CsIBr2 (Pnma): theory against experiment

Density. In the lab it is 4.25 g/cm³ (298 K). Calculations give 4.41 g/cm³ with r2SCAN+rVV10.